DFT results

With DFT-r2SCAN, we obtain for Co1 Ru1 Si2 Y1 [I4̄m2] a net magnetic moment μ of 0.00 μ_B/atom.